DFT results

According to SevenNet-l3i5 (machine-learned potential), SrAgPtSi2 (I-4m2) has a mean atomic volume of 19.2 Å³ per atom.